Q: What does transition-state theory on ωB97M-V//r2SCAN+rVV10 give for the reaction O-H* + SiMe3(NEt2) → O-SiMe3* + HNEt2 (SiMe3(NEt2) = (diethylamino)trimethylsilane) on methylated amorphous SiO2 with 2.8 Si-CH3/nm² and 1.4 OH/nm² (model of SiOCH) (10 Pa gas pressure, 1.45 nm² cell) (remark: r2SCAN+rVV10 missed its lab check on sticking probabilities; one patch of a glass that a learned potential made; the slab may have a lower form)?
A: The log10 of the net rate per site in s⁻¹, ignoring competing reactions (150 °C) is 0.5, the log10 of the net rate per site in s⁻¹, ignoring competing reactions (250 °C) is -0.2, the log10 of the net rate per site in s⁻¹, ignoring competing reactions (350 °C) is -0.7 and the log10 of the net rate per site in s⁻¹, ignoring competing reactions (450 °C) is -1.0.